First-principles data

[r²SCAN] TiNbCoNiSi2 (Pmn2_1): density = 6.66 g/cm³, energy above competing phases = 6 meV/atom, cohesive energy = 5.74 eV/atom, states at Fermi level = 0.19 per eV per atom
[r2SCAN+rVV10] InBrCl2 (Cccm): density = 3.95 g/cm³, energy above competing phases = 1 meV/atom, cohesive energy = 2.97 eV/atom
[r²SCAN] Mg4In2N (I4_1/amd): density = 4.45 g/cm³, energy above competing phases = 14 meV/atom, cohesive energy = 2.75 eV/atom, states at Fermi level = 0.13 per eV per atom
[r2SCAN+rVV10] Li2HgCl4 (Cmmm): density = 4.11 g/cm³, energy above competing phases = 37 meV/atom, cohesive energy = 2.86 eV/atom
[r²SCAN] Ca2AcPBr4 (P3m1): density = 4.01 g/cm³, energy above competing phases = 44 meV/atom, cohesive energy = 4.18 eV/atom
[r²SCAN] Ce6UO12 (R-3): density = 7.04 g/cm³, energy above competing phases = -45 meV/atom, cohesive energy = 7.11 eV/atom, states at Fermi level = 0.92 per eV per atom
[r2SCAN+rVV10] Ga2AlS4 (R-3m), NSP calculation: density = 3.43 g/cm³, cohesive energy = 4.10 eV/atom
[r²SCAN] SrZr4Al2C3 (P-3m1): density = 5.07 g/cm³, cohesive energy = 6.07 eV/atom, states at Fermi level = 0.496 per eV per atom
[r²SCAN] CsMn6Ge2 (P4/mmm): density = 5.05 g/cm³, energy above competing phases = 81 meV/atom, cohesive energy = 3.15 eV/atom, states at Fermi level = 0.45 per eV per atom
[r²SCAN] Rb8Sr8BiV7O32 (P1): density = 4.48 g/cm³, energy above competing phases = 18 meV/atom, cohesive energy = 5.33 eV/atom
[r²SCAN] CuMg7Zn8Be15AlTe32 (P-42m): density = 4.87 g/cm³, energy above competing phases = 43 meV/atom, cohesive energy = 3.09 eV/atom
[r2SCAN+rVV10] SrSc2Hf4S12 (P-31m): density = 4.69 g/cm³, energy above competing phases = 16 meV/atom, cohesive energy = 5.88 eV/atom
[r2SCAN+U] PdGe7V8O32 (Fmm2): density = 5.50 g/cm³, energy above competing phases = 19 meV/atom
[r²SCAN] Zr6O11 (Pmm2): density = 5.95 g/cm³, energy above competing phases = 82 meV/atom, cohesive energy = 7.41 eV/atom
[r²SCAN] Pt27Cu5 (I4/mmm): density = 19.63 g/cm³, energy above competing phases = -1 meV/atom, cohesive energy = 5.50 eV/atom, states at Fermi level = 1.06 per eV per atom
[r2SCAN+rVV10] BaAg2SiSeS3 (Cm): density = 4.94 g/cm³, energy above competing phases = 9 meV/atom, cohesive energy = 4.19 eV/atom